Simulation summary

Formula; Case; Theory; Remark; ΔEB(Zr 3d5/2) relative to the substrate line [eV]; ΔBE_initial(Zr 3d5/2) vs. substrate peak [eV]; Screening component of the substrate-referenced zirconium 3d5/2 binding-energy shift [eV]
bare (-111) surface of monoclinic ZrO2; "surface Zr atom (bonded to 6 O, and to O of the adsorbate; 1.4 Å below the adsorbate-free surface's top heavy atom; one of 2 alike) beside intact adsorbed O3, surface concentration Γ = 0.75 nm⁻²"; r2SCAN ΔSCF on r2SCAN+rVV10 geometries; "its lab check passed, but had no case like this; less sure for a transition metal in a compound"; -0.03; -0.09; 0.06